DFT results

When SnZnSe₂ (P4̄m2) is calculated with LDA, the ΔE_f is -0.28 eV per atom. We ran PBE on α-germanium monotelluride and found that its ΔE_f is -0.11 eV per atom. Experimentally, GeTe (R3m) has a formation enthalpy of -7.8 kcal/mol (298 K). We ran LDA on RuRhAgCu (F-43m) (remark: doubtful) and found that its ΔE_f is 0.58 eV per atom. When SnSi5 (I-4m2) is calculated with PBEsol, the ΔE_f is 0.09 eV per atom. We ran r2SCAN on RuCu₂Al (F4̄3m) and found that its ΔE_f is -0.18 eV per atom. We ran PET-MAD-S 1.6 (machine-learned potential) on C15 ZrZn2 (Fd-3m) and found that its ΔE_f is -0.36 eV per atom. Experimentally, it has a formation enthalpy of -148 kJ/mol, or -0.512 eV/atom (298 K). We ran PBEsol on InBP₂ (R3̄m) and found that its ΔE_f is 0.34 eV per atom. We ran AM05 on Ti₂RuC (P6₃/mmc) (remark: doubtful: it includes the strain energy of another functional's geometry) and found that its ΔE_f is -0.60 eV per atom. We ran PBEsol on chalcopyrite GaAlN₂ and found that its ΔE_f is -1.06 eV per atom. When MgZn₂S₃ (I4̄m2) is calculated with WC, the ΔE_f is -1.03 eV per atom. When MgHgSe₂ (R3m) is calculated with LDA, the ΔE_f is -0.73 eV per atom. When ScGaPAs (R3m) is calculated with r²SCAN+rVV10 (remark: doubtful: it includes the strain energy of another functional's geometry), the ΔE_f is -0.72 eV per atom. We ran r2SCAN on ScAlNAs (P3m1) and found that its ΔE_f is -1.22 eV per atom. When NiPtCu2 (I4/mmm) is calculated with optB88-vdW, the ΔE_f is -0.05 eV per atom. When GaAl₂PSb₂ (Cm) is calculated with r2SCAN (remark: doubtful: it includes the strain energy of another functional's geometry), the ΔE_f is -0.35 eV per atom. We ran PET-OMAD-S (machine-learned potential) on Ge₃C (P4̄m2) and found that its ΔE_f is 0.48 eV per atom.